First-principles data

The reaction H2O(g) → OH* + H* (dissociative adsorption) at two neighbouring top atoms (bare C and bare C) on diamond (111) (H-terminated apart from the reacting site) (surface supercell of 0.88 nm²) was studied in HSE06-D3(BJ)//r²SCAN+rVV10 (remark: r2SCAN+rVV10 missed its lab check on barriers; a spin crossing wasn't calculated; a structure isn't fully relaxed), where its activation barrier (from the adsorbed state) equals 0.72 eV. Within DFT (LDA), a WSSe/WSSe bilayer whose lower layer has its Se side up and upper layer its Se side down (S-W-Se then Se-W-S from the bottom), sliding from AbA BcB to AbA CaC (under a normal load of 2 GPa, stacking sequence read from the bottom, uppercase = anion) (remark: the same calculation in r2SCAN+rVV10 missed its lab check) is found to have a width of a shear domain wall (Frenkel-Kontorova model) of 3.03 nm. A periodically ordered alloy containing 1 Bi_Ge per 16 Ge lattice sites in Ge (Fd-3m) (Ge15Bi (F-43m), uncharged cell, stretched in the [111] direction with all other strains free to relax) was studied in DFT (r2SCAN) (remark: the structure may change to another form before the highest stress), where its distance between the Ge-Ge neighbours that the load stretches most (at 12.5% tensile strain) equals 2.817 Å, its distance between the Ge-Ge neighbours that the load stretches most (at 15% tensile strain) equals 2.902 Å, its distance between the Ge-Ge neighbours that the load stretches most (at 17.5% tensile strain) equals 3.038 Å, its distance between the Ge-Ge neighbours that the load stretches most (at 18.8% tensile strain) equals 3.121 Å and its distance between the Ge-Ge neighbours that the load stretches most (at 20% tensile strain) equals 3.294 Å. Within hybrid DFT (HSE06), the N_O–Hf_Al complex in θ-Al2O3 (C2/m) (lowest-energy structure taken separately for each charge) (remark: not checked against measurements) is found to have a lowest principal value of the elastic dipole (positive if it expands the crystal) (charge -2, Fermi level at the valence band top) of 17.1 eV, a middle principal value of the elastic dipole (positive if it expands the crystal) (charge -2, Fermi level at the valence band top) of 20.9 eV and a highest principal value of the elastic dipole (positive if it expands the crystal) (charge -2, Fermi level at the valence band top) of 23.3 eV. Within r²SCAN+rVV10//rev-vdW-DF2, CH3CH2I(a) → CH3CHI(a) + H(a) on the Ru(0001) surface with a preadsorbed fluorine density of 11.8 atoms/nm² (A = 1.02 nm²) (remark: the same calculation in rev-vdW-DF2 missed its lab check on clean surfaces' barriers; the barrier may be far too high, as the path may not begin at the reactant's lowest pose; the clean surface's value is doubtful) is found to have an energy of the transition state less that on the clean surface, both relative to the gas of 1.73 eV. an O vacancy with added OH near the interface of SiO2 on Si0.75Ge0.25(001) strained to Si (distance from interface 1 into the Si0.75Ge0.25: 0.3 Å) was studied in DFT (r2SCAN) (remark: one site in one model; a lower structure may be missing; not checked against measurements), where its passivation reaction energy (negative if exothermic) exchanging atoms with H2 molecules and O2 molecules (Fermi level at mid-gap of Si0.75Ge0.25) equals -3.75 eV and its passivation reaction energy (negative if exothermic) from H2O, releasing 1/2 H2 (Fermi level at mid-gap of Si0.75Ge0.25) equals -1.26 eV. Be_W in O3 W1 (P21/c) was studied in DFT (r2SCAN) (remark: this charge state isn't settled), where its distance from the Be atom to its nearest neighbour, O (charge +2) equals 1.55 Å, its displacement of the Be atom from the lattice site (charge +2) equals 1.05 Å, its distance from the Be atom to its nearest neighbour, O (charge +1) equals 1.57 Å, its displacement of the Be atom from the lattice site (charge +1) equals 0.95 Å, its distance from the Be atom to its nearest neighbour, O (charge -4) equals 1.62 Å and its displacement of the Be atom from the lattice site (charge -4) equals 0.26 Å. N_Se in clausthalite (PbSe) was studied in r²SCAN+rVV10 with HSE06 band edges (remark: this method missed its lab check), where its highest stable charge equals 0.00 e and its lowest stable charge equals -1 e.